LiMnF₄ (P2₁/c), (110) surface plane, 8.5 Å slab by r2SCAN+rVV10 => calculated VBM–CBM gap 1.75 eV
lithium azide (LiN₃) by HISS => calculated VBM–CBM gap 5.58 eV
Cs₂CuAuCl₆ (I4/mmm), (100) surface plane, 10.7 Å slab by r²SCAN => calculated VBM–CBM gap 0.57 eV
Pu₂Ni₂Sn (P4/mbm), (100) surface plane, 10.5 Å slab by HSE06 (remark: not the ground state) => calculated VBM–CBM gap 0.00 eV
CsInBr₂ (C2/c) by GGA-PBEsol => calculated VBM–CBM gap 2.20 eV
CuAl2-type Ta₂Ni, (100) surface plane, 9.2 Å slab by HSE06 => calculated VBM–CBM gap 0.00 eV [lab value: bulk Ta2Ni (C16, I4/mcm): band gap = 0 eV (a metal, no gap)]
CoCu₂Al₄ (Cm), (010) surface plane, 4.1 Å slab by r²SCAN => calculated VBM–CBM gap 0.00 eV
MnFe₇ (I4/mmm) by PBEsol+DMFT => calculated VBM–CBM gap 0.00 eV
Au₄Cu₄Ge (I4/mmm) by HISS => calculated VBM–CBM gap 0.00 eV
At2Br5Cl (Cm) by HSE06+D3(BJ) (remark: doubtful: it relaxed to a cell whose proportions differ from the given one's by over 8%) => calculated VBM–CBM gap 2.04 eV
NbVSi (Pnma), (001) surface plane, 7.9 Å slab by HSE06 => calculated VBM–CBM gap 0.00 eV
V₂WSi₂ (P4/mbm), (100) surface plane, 16.1 Å slab by LDA => calculated VBM–CBM gap 0.00 eV
Sn₂HfSiO₆ (R3), sheet, 4L by HSE06 => calculated VBM–CBM gap 2.79 eV
Ti₂PtNiAl₂ (P6̄m2), (112̄0) surface plane, 4.3 Å slab by r2SCAN+rVV10 => calculated VBM–CBM gap 0.00 eV
BaAl₂Si₂ (I4/mmm), (101) surface plane, 16.0 Å slab by LDA => calculated VBM–CBM gap 0.00 eV
GaB₂P₃ (Imm2), (100) surface plane, 6.7 Å slab by HISS => calculated VBM–CBM gap 1.74 eV
Rb₂NaRhCl₆ (P3̄m1) by HSE06 => calculated VBM–CBM gap 3.61 eV
Cu₃AuLi₁₆ (I4/m) by HSE06 => calculated VBM–CBM gap 0.00 eV
YAl (Pm-3m), (110) surface, 10.1 Å film by r2SCAN+rVV10 => calculated VBM–CBM gap 0.00 eV
Sr₄S₃ (R3̄m) by HSE06 => calculated VBM–CBM gap 0.00 eV
Zr2PdH2 (I4/mmm) by HSE12s+SOC => calculated VBM–CBM gap 0.00 eV
HfZr₂CN₂ (I4/mmm), (110) surface plane, 11.4 Å slab by r2SCAN+rVV10 => calculated VBM–CBM gap 0.00 eV
Nb₂RhS₆ (C2/m) by HSE06+D3(BJ) => calculated VBM–CBM gap 0.00 eV
Mg3HfTi2N6 (C2/m) by HSEsol => calculated VBM–CBM gap 1.48 eV